{"compound": "reaction C2H4* → 2 CH2* on Al/Cu-terminated η2-CuAl(001) (axes b < c < a)", "method": "RPBE//rev-vdW-DF2", "remark": "a much lower path may exist", "reaction barrier measured from the adsorbed reactant [eV]": 2.37, "ETS relative to the gas-phase reactant [eV]": 1.56}
{"compound": "rutile (titanium(IV) oxide)", "system": "Mn dopant on a Ti site (Mn_Ti), net spin 3 μB at charge 0 and 4 μB at charge -1", "method": "hybrid DFT (HSE06)", "remark": "depends on the cell's size; the host also self-traps holes; such energies were too low in their lab check", "vertical emission energy for radiative hole capture at charge state -1 [eV]": 0.48, "E_opt (vertical), hole photoionization to the valence band from charge 0 [eV]": 2.72}
{"compound": "gaseous EtCpH", "system": "name: 1-ethylcyclopentadiene", "method": "G0W0@ωB97X-D3(BJ)//ωB97X-D3(BJ)", "binding energy of the occupied level numbered 1 from the HOMO, degenerate sets counted once [eV]": 8.2, "binding energy of the occupied level numbered 2 from the HOMO, degenerate sets counted once [eV]": 10.7, "binding energy of the occupied level numbered 3 from the HOMO, degenerate sets counted once [eV]": 11.8, "binding energy of the occupied level numbered 4 from the HOMO, degenerate sets counted once [eV]": 12.3, "binding energy of the occupied level numbered 5 from the HOMO, degenerate sets counted once [eV]": 12.6, "binding energy of the occupied level numbered 6 from the HOMO, degenerate sets counted once [eV]": 12.7}
{"compound": "β-trisilicon tetranitride", "system": "Ta dopant on a Si site (Ta_Si), charge -1", "method": "DFT (r2SCAN)", "remark": "the ground state's spin is unsure", "average partial charge from Bader analysis of 2 nitrogen atoms 1.9 Å away from the defect center [e]": -2.13, "Bader charge on a single N atom at 2.0 Å from the defect centre [e]": -2.10, "Bader charge on a single N atom at 2.1 Å from the defect centre [e]": -2.13, "Bader charge on a single N atom at 2.7 Å from the defect centre [e]": -2.30, "average partial charge from Bader analysis of 2 silicon atoms 2.7 Å away from the defect center [e]": 2.97, "Bader charge on a single Si atom at 2.9 Å from the defect centre [e]": 3.08}
{"compound": "aqueous [NbOBr(OH)2(H2O)2]", "system": "distorted octahedral, singlet", "method": "ωB97M-V/SMD//B3LYP-D4 with no outer waters", "WBO(Nb–Br)": 0.57, "Nb–O(oxo) WBI": 1.89, "Nb–OH Wiberg bond index (min)": 0.84, "greatest Wiberg bond index from Nb to a hydroxido ligand": 0.92, "lowest Nb–O(H2O) WBI": 0.18, "largest Nb–water Wiberg bond order": 0.28}
{"compound": "nitrogen adatom on nickel (100)", "method": "transition-state theory on r2SCAN+rVV10 with RPBE's prefactor", "remark": "this method missed its lab check on barriers", "hopping rate per path in the easiest direction at 25 °C [s⁻¹]": 1.4e-15, "hopping rate per path in the easiest direction at 100 °C [s⁻¹]": 4.9e-10, "hopping rate per path in the easiest direction at 250 °C [s⁻¹]": 0.0010, "hopping rate per path in the easiest direction at 400 °C [s⁻¹]": 3.3}
{"compound": "Si in place of Ti at the coincidence-lattice heterointerface of C54 TiSi2(001) and N-terminated TiN(111)", "system": "one antisite atom per 1.38 nm², matched at 7:19 surface cells, rotated by 4.2°, TiN strained by -3.1% and -3.6%, with a the shortest axis and c the longest", "method": "DFT-PBEsol", "remark": "the same calculation in r2SCAN missed its lab check; an idealized interface, with no sites tried inside the TiN; may depend strongly on the coverage; the fracture surfaces are metastable; the conductor would break within itself first", "change in work of separation per antisite atom from the Rice–Wang model, antisite on the TiN fracture surface, negative for embrittlement [eV]": -3.96}
{"compound": "ordered Hf0.5Zr0.5O2", "space_group": "Pc, monoclinic", "system": "La–W defect pair (La_Zr–W_Hf), polar orthorhombic phase, Hf and Zr in alternate (001) planes, charge -2, spin 3/2, about C1 symmetry, nucleus: O with 1 Hf at 2.03 Å and 2 Zr at 2.04 to 2.15 Å, 2.85 Å from the atom with the most spin", "method": "DD-PBE0 on HSE06 geometries", "¹⁷O isotropic hyperfine coupling constant [MHz]": -10.0, "¹⁷O anisotropic HFCC A_aniso (A∥ = A_iso + 2A_aniso) [MHz]": -0.99, "Voronoi spin population of the atom [electrons]": 0.041}
{"compound": "amorphous oxide with a metal composition of In:Ga:Zn = 1:4:1", "system": "Ga atom (bonded to 4 O; 2.92 Å from the defect) at an O vacancy holding two H (charge +2; as one H on metal and a hydroxyl; the missing O was bonded to 1 In, 1 Ga and 1 Zn; nearest metals Ga at 2.0 Å, In at 2.2 Å, Zn at 2.2 Å, Ga at 3.2 Å and Ga at 3.8 Å)", "method": "DFT (r2SCAN)", "remark": "such values missed their lab check; a learned potential made the glass", "⁷¹Ga quadrupolar coupling constant C_Q [MHz]": -12.6, "quadrupolar asymmetry parameter ηQ": 0.66}
{"compound": "EtCp-covered Rh(211) surface (1.7 ligands/nm²) with one O adatom added", "system": "1.78 nm² cell", "method": "r2SCAN+rVV10//rev-vdW-DF2", "remark": "the same calculation in rev-vdW-DF2 missed its lab check on clean surfaces; the slab's lower magnetic state isn't used", "reaction energy of formation from gaseous H2O and gaseous H2 [eV]": -0.04}
{"compound": "amorphous oxide with a metal composition of In:Ga:Zn = 1:1:2", "system": "O atom (bonded to 2 In and 2 Zn; 2.89 Å from the defect) at an O vacancy holding two H (charge 0; as two H on metals; the missing O was bonded to 2 In and 2 Zn; nearest metals Zn at 1.8 Å, In at 2.2 Å, In at 2.4 Å, Zn at 2.6 Å and Ga at 3.3 Å)", "method": "DFT (r2SCAN)", "remark": "not checked against measurements; a learned potential made the glass; with the core hole its sign may differ", "initial-state chemical shift of the O 1s binding energy from its mean in the defect-free film [eV]": -0.10, "initial-state O 1s core-level shift (CLS) from the same atom's binding energy in the pristine structure [eV]": -0.06}
{"compound": "bare monoclinic ZrO2(-111)", "system": "reaction ZnEt* → Zn* + Et* (further dissociation; following ZnEt2 → ZnEt* + Et*; the grafted Zn is bonded to one O of the surface), 1.33 nm² cell", "method": "r2SCAN+rVV10", "remark": "not checked against measurements", "energy of reaction [eV]": 2.13}
{"compound": "Si2Cl6 adsorbed on hydroxylated bixbyite In2O3(111), with 3.4 bridging OH per nm²", "system": "coverage 0.56 per nm², intact", "method": "r2SCAN+rVV10", "remark": "at best metastable, as a reacted form is lower in r2SCAN+rVV10; a bond of the surface opens", "surface deformation energy [eV]": 1.95, "adsorbate distortion energy [eV]": 3.51, "interaction term of the adsorption energy, with adsorbate and surface in their deformed geometries [eV]": -7.43, "nonlocal vdW term of the adsorption energy [eV]": -0.64}
{"compound": "previously adsorbate-free (110) face of rutile-structure GeO2 in which 2 chlorine atoms take the place of each of 5.6 oxygen atoms per nm²", "system": "1.07 nm² cell", "method": "r2SCAN+rVV10", "remark": "a rebuilt layer, which a real surface needn't reach; from a provisional projection; sensitive to the slab's thickness", "baseline mean ICOHP per surviving Ge–O back bond, prior to modification, surface Ge that goes on to bond 1 added Cl [eV]": -4.57, "back-bond strength as mean ICOHP after modification, intact Ge–O bonds of surface Ge bonded to 1 added Cl [eV]": -7.71}
{"compound": "gaseous S(OiPr)2", "system": "name: diisopropoxosulfur", "method": "binary-encounter-Bethe (BEB) theory on Hartree-Fock orbitals with an ωB97M-V threshold", "remark": "this method missed its lab check", "maximum total ionisation cross section by electron impact [Å²]": 21.5}
{"compound": "titanium monosilicide (TiSi)", "space_group": "Pnma, orthorhombic", "system": "N–vacancy defect pair (N_i–V_Ti)", "method": "DFT (r2SCAN)", "point-defect relaxation volume from a 192-site supercell calculation [Å³]": -1.6, "shortest defect–Si distance [Å]": 1.90, "N defect to vacant-site-center distance [Å]": 1.62, "Bader net charge of the nitrogen atom forming the defect [e]": -2.00}
{"compound": "gas-phase addition reaction Rh[MeC(NMe)2](CO) + CH4 → RhH[MeC(NMe)2](CH3)(CO)", "system": "Me-amd: N,N'-dimethylacetamidinate", "method": "transition-state theory with Eckart tunneling on r2SCAN-D4//ωB97X-D3(BJ)", "remark": "the same calculation in ωB97M-V missed its lab check on rates; overstated, as the saddle lies below the reactants; may be far slower at low pressure", "log₁₀ of the rate coefficient in cm³ molecule⁻¹ s⁻¹ at 100 °C in the high-pressure limit": -9.4, "log₁₀ of the rate coefficient in cm³ molecule⁻¹ s⁻¹ at 200 °C in the high-pressure limit": -9.8, "log₁₀ of the rate coefficient in cm³ molecule⁻¹ s⁻¹ at 300 °C in the high-pressure limit": -10.3, "log₁₀ of the rate coefficient in cm³ molecule⁻¹ s⁻¹ at 400 °C in the high-pressure limit": -10.6}
{"compound": "gas-phase ligand exchange Pt(MeCp)(CH3)3 + SiH(CH3)3 → PtH(MeCp)(CH3)2 + Si(CH3)4", "method": "ωB97M-V//ωB97X-D3(BJ)", "Eckart tunnelling correction κ for the highest-energy TS at 100 °C": 1, "Eckart tunnelling correction κ for the highest-energy TS at 200 °C": 1, "Eckart tunnelling correction κ for the highest-energy TS at 300 °C": 1, "Eckart tunnelling correction κ for the highest-energy TS at 400 °C": 1}
{"compound": "reaction Mo((CH3)3CN)2(N(CH3)2)2(NH3)* → Mo((CH3)3CN)2(N(CH3)2)2(NH2)* + H* on Mo/N-terminated β-Mo2N(001)", "method": "harmonic transition-state theory on r2SCAN+rVV10//rev-vdW-DF2", "remark": "the same calculation in rev-vdW-DF2 missed its lab check on barriers; a much lower path may exist", "log₁₀(k_−1/s⁻¹), reverse step, per site with θ = 1 for each reacting adsorbate, T = 300 °C": -9.5}
{"compound": "the reaction PtF6* + Si(CH3)3* → PtF5* + SiF(CH3)3* on Pt(111)", "method": "harmonic transition-state theory on RPBE//rev-vdW-DF2", "remark": "the saddle is only one stage's, and another may be higher; a lower minimum lies just before the saddle; DFT didn't follow the whole path", "base-10 logarithm of the per-site forward rate constant in s⁻¹ at 200 °C and unit coverages": 4.3, "base-10 logarithm of the per-site forward rate constant in s⁻¹ at 300 °C and unit coverages": 5.7, "base-10 logarithm of the per-site forward rate constant in s⁻¹ at 400 °C and unit coverages": 6.7}
{"compound": "substitutional Pd at a site 0.3 Å below the Ru(10-11) surface", "method": "rev-vdW-DF2", "remark": "this method missed its lab check on pure metals", "formation energy of substitutional Pd on the Ru site (referenced to the elemental solids) [eV]": -0.34, "E_seg (vs. equivalent site 4.4 Å deep, negative when this site is preferred) [eV]": -0.85}
{"compound": "wurtzite gallium mononitride", "space_group": "P63mc, hexagonal", "system": "Al–Li defect pair (Al_Ga–Li_Ga), charge -2, atom: N with 1 Al at 1.82 Å, 2 Ga at 1.88 to 1.89 Å and 1 Li at 2.05 Å, 1.8 Å from the defect", "method": "HSE06 ΔSCF on r2SCAN geometries", "remark": "such values missed their lab check", "ΔEB(N 1s) relative to the perfect crystal [eV]": -1.97}
{"compound": "P substituting for Co at the (112)[1-10] Σ3 symmetric tilt grain boundary in fluorite-type CoSi2", "system": "substituting on the most compressed Co site, one solute atom per 1.04 nm²", "method": "DFT (r2SCAN)", "remark": "not checked against measurements", "ΔE_seg from a substitutional site in bulk CoSi2 (negative = attractive) [eV]": 0.64}
{"compound": "H interstitial in amorphous In-Mg-Zn-O (In:Mg:Zn = 3:1:2)", "system": "charge 0, with H bonded to Zn at 1.66 Å, Zn at 1.76 Å, and 2.46 Å from the nearest O", "method": "DFT (r2SCAN)", "remark": "a learned potential made the glass", "net Bader charge of H [e]": -0.30}
{"compound": "a Ge vacancy near the interface of SiO2 on Si0.5Ge0.5(001) strained to Si", "system": "6.2 Å into the Si0.5Ge0.5 from interface 2, at a site bonded to 2 Ge + 2 Si, Fermi level at the VBM of Si0.5Ge0.5, against Ge", "method": "HISS", "remark": "one site in one model; a nearby site is lower; a lower state of another sort isn't counted; not checked against measurements", "defect formation energy in charge state -3 [eV]": 6.59}
{"compound": "Si2N2O", "space_group": "Cmc21", "system": "N on O's site next to N on O's site, charge +1, spin 1/2, about Cs symmetry, nucleus: Si with 4 N at 1.69 to 1.84 Å, 2.7 Å from the atom with the most spin, mean of 2 alike", "method": "hybrid DFT (HSE06)", "remark": "the isotropic part lacks core polarization", "isotropic hyperfine interaction with the ²⁹Si nucleus [MHz]": 12.7, "²⁹Si anisotropic hyperfine parameter b (with A∥ = a + 2b) [MHz]": -0.86}
{"compound": "Ti2AlN", "space_group": "P63/mmc, hexagonal", "system": "Au dopant on a Ti site (Au_Ti)", "method": "DFT (r2SCAN)", "Au Bader charge [e]": -1.85, "magnetic moment on the Au atom [μ_B]": 0, "defect relaxation volume [Å³]": 5.8, "nearest Au–Al separation [Å]": 2.48, "nearest Au–N separation [Å]": 2.73, "nearest Au–Ti separation [Å]": 3.06}
{"compound": "CdTe (F-43m) with Br on 3.12% of the Te sites (4.5×10²⁰ cm⁻³)", "system": "periodic array of neutral dopants, at the undoped r2SCAN+rVV10 lattice, no spin-orbit coupling", "method": "TASK on r2SCAN geometries", "remark": "the same calculation in HSE06 missed its lab check", "calculated host band gap change from the same number of free electrons alone (jellium countercharge, no dopant atoms) [eV]": -0.032}
{"compound": "amorphous oxide of Ga and Zn in the atomic ratio 2:1", "system": "Ga atom (bonded to 4 O; 3.89 Å from the defect) at an O vacancy (charge +2; the missing O was bonded to 2 Ga and 1 Zn; nearest metals Ga at 2.0 Å, Ga at 2.4 Å, Zn at 2.9 Å, Ga at 3.0 Å and Zn at 3.7 Å)", "method": "DFT (r2SCAN)", "remark": "such values missed their lab check; a learned potential made the glass; includes a lasting rearrangement of the glass", "⁷¹Ga quadrupolar coupling constant C_Q [MHz]": -17.5, "quadrupolar asymmetry parameter ηQ": 0.41}
{"compound": "amorphous oxide of In and Ga in the atomic ratio 2:1", "system": "H atom (of a hydroxyl; nearest O at 0.974 and 1.72 Å; its O has In at 2.09 Å (which has 4 O), In at 2.35 Å (7 O), In at 2.53 Å (6 O)) at interstitial H (charge -1; as a hydroxyl; nearest metals Ga at 2.3 Å, In at 2.4 Å, In at 2.5 Å, In at 2.7 Å and In at 2.8 Å)", "method": "HSE06 on r2SCAN geometries", "remark": "such values missed their lab check, which had only other elements; a learned potential made the glass; it may ionize in a larger cell; metals trap two of the electrons, and in HSE06 such forms are almost never as stable as charge +1", "²H QCC (C_Q) [MHz]": 0.258, "quadrupolar asymmetry parameter ηQ": 0.07}
{"compound": "niobium trialuminide (Al3Nb)", "space_group": "I4/mmm, tetragonal", "system": "added Nb atom, having taken the site of one Al, which it pushed off, D022 structure", "method": "RPBE + defect scattering theory", "remark": "not checked against measurements; only the initial slope, as a whole at.% may add far less; less reliable, as a host atom has left its site; may not be converged with the cell's size", "direction-averaged residual resistivity per atomic percent in the dilute limit [μΩ cm per at.%]": 339}
{"compound": "CH4 adsorbed on Al-terminated Al3Ti(110) precovered with 8.6 CH3 per nm²", "system": "1.4 nm² cell", "method": "optB88-vdW//rev-vdW-DF2", "remark": "the same calculation in rev-vdW-DF2 missed its lab check on clean surfaces; the surface itself rearranges; the layer rearranges into a lower form than its reference; an adsorbed state may be short-lived; the layer has a lower arrangement that the search missed; the layer is metastable", "adsorption energy E_ads (negative = bound) [eV]": -0.19, "ΔΔE_ads vs. clean surface (positive = weaker binding) [eV]": -0.03}